Calculated properties

[HISS] Ga dangling bond with N_3 back-bonding and an added O, near the SiO2/Al0.25Ga0.75N interface on the polar faces, in Al0.25Ga0.75N, 0.6 Å from the metal-polar Al0.25Ga0.75N(0001)/SiO2 interface (no. 1) (remark: one site in one model; the site was built around H, so may be tight; a lower structure may be missing; the passivant also bonds to other atoms; not checked against measurements): energy change upon passivation, with atoms supplied by or released as O2 molecules and the Fermi energy at the center of the Al0.25Ga0.75N bandgap (negative when exothermic) = -1.03 eV, passivation reaction energy (negative if exothermic) from H2O, releasing H2 (Fermi level at mid-gap of Al0.25Ga0.75N) = 1.73 eV